First-principles data

Compound  Case  Theory  Remark  Result
gaseous MoO2Cl(OiPr)  name: chloro(isopropoxo)dioxomolybdenum  G0W0@ωB97X-D3(BJ)//ωB97X-D3(BJ)  not checked against measurements  binding energy of occupied level 13 (counted from the highest, with levels of like energy grouped) 14.9 eV; binding energy of occupied level 14 (counted from the highest, with levels of like energy grouped) 15.8 eV; binding energy of occupied level 15 (counted from the highest, with levels of like energy grouped) 16.5 eV; binding energy of occupied level 16 (counted from the highest, with levels of like energy grouped) 17.3 eV; binding energy of occupied level 17 (counted from the highest, with levels of like energy grouped) 20.3 eV; binding energy of occupied level 18 (counted from the highest, with levels of like energy grouped) 23.3 eV
gaseous Rh(C5Me5)(cod)  name: (1,5-cyclooctadiene)(pentamethylcyclopentadienyl)rhodium  G0W0@ωB97X-D3(BJ)//ωB97X-D3(BJ)  not checked against measurements  binding energy of occupied level 13 (counted from the highest, with levels of like energy grouped) 12.7 eV; binding energy of occupied level 14 (counted from the highest, with levels of like energy grouped) 13.2 eV; binding energy of occupied level 15 (counted from the highest, with levels of like energy grouped) 13.5 eV; binding energy of occupied level 16 (counted from the highest, with levels of like energy grouped) 13.8 eV; binding energy of occupied level 17 (counted from the highest, with levels of like energy grouped) 14.2 eV; binding energy of occupied level 18 (counted from the highest, with levels of like energy grouped) 14.4 eV
gaseous GeF2(OH)  name: difluoro(hydroxo)germanium  G0W0@ωB97X-D3(BJ)//ωB97X-D3(BJ)  not checked against measurements  binding energy of occupied level 13 (counted from the highest, with levels of like energy grouped) 19.6 eV; binding energy of occupied level 14 (counted from the highest, with levels of like energy grouped) 20.1 eV; binding energy of occupied level 15 (counted from the highest, with levels of like energy grouped) 32.0 eV; binding energy of occupied level 16 (counted from the highest, with levels of like energy grouped) 36.4 eV; binding energy of occupied level 17 (counted from the highest, with levels of like energy grouped) 37.0 eV
gaseous SnCl2(NEtMe)  name: dichloro(ethylmethylamido)tin  G0W0@ωB97X-D3(BJ)//ωB97X-D3(BJ)  not checked against measurements  binding energy of occupied level 13 (counted from the highest, with levels of like energy grouped) 14.2 eV; binding energy of occupied level 14 (counted from the highest, with levels of like energy grouped) 14.7 eV; binding energy of occupied level 15 (counted from the highest, with levels of like energy grouped) 15.0 eV; binding energy of occupied level 16 (counted from the highest, with levels of like energy grouped) 15.2 eV; binding energy of occupied level 17 (counted from the highest, with levels of like energy grouped) 15.3 eV; binding energy of occupied level 18 (counted from the highest, with levels of like energy grouped) 16.0 eV
gaseous Cr(CO)4(PF3)  name: tetracarbonyl(trifluorophosphine)chromium  G0W0@ωB97X-D3(BJ)//ωB97X-D3(BJ)  not checked against measurements  binding energy of occupied level 13 (counted from the highest, with levels of like energy grouped) 18.5 eV; binding energy of occupied level 14 (counted from the highest, with levels of like energy grouped) 18.7 eV; binding energy of occupied level 15 (counted from the highest, with levels of like energy grouped) 19.1 eV; binding energy of occupied level 16 (counted from the highest, with levels of like energy grouped) 19.4 eV; binding energy of occupied level 17 (counted from the highest, with levels of like energy grouped) 19.6 eV; binding energy of occupied level 18 (counted from the highest, with levels of like energy grouped) 22.6 eV
gaseous SeCl(OtBu)  name: (tert-butoxo)chloroselenium  G0W0@ωB97X-D3(BJ)//ωB97X-D3(BJ)  -  binding energy of occupied level 13 (counted from the highest, with levels of like energy grouped) 18.4 eV
gaseous TaEtCl4  name: tetrachloro(ethyl)tantalum  G0W0@ωB97X-D3(BJ)//ωB97X-D3(BJ)  not checked against measurements  binding energy of occupied level 13 (counted from the highest, with levels of like energy grouped) 14.5 eV; binding energy of occupied level 14 (counted from the highest, with levels of like energy grouped) 15.4 eV; binding energy of occupied level 15 (counted from the highest, with levels of like energy grouped) 16.1 eV; binding energy of occupied level 16 (counted from the highest, with levels of like energy grouped) 20.7 eV; binding energy of occupied level 17 (counted from the highest, with levels of like energy grouped) 24.5 eV; binding energy of occupied level 18 (counted from the highest, with levels of like energy grouped) 24.6 eV
gaseous GeCl3(dmp)  name: trichloro(3-dimethylaminopropyl)germane  G0W0@ωB97X-D3(BJ)//ωB97X-D3(BJ)  -  binding energy of occupied level 13 (counted from the highest, with levels of like energy grouped) 15.9 eV; binding energy of occupied level 14 (counted from the highest, with levels of like energy grouped) 16.8 eV; binding energy of occupied level 15 (counted from the highest, with levels of like energy grouped) 16.9 eV; binding energy of occupied level 16 (counted from the highest, with levels of like energy grouped) 17.4 eV; binding energy of occupied level 17 (counted from the highest, with levels of like energy grouped) 19.5 eV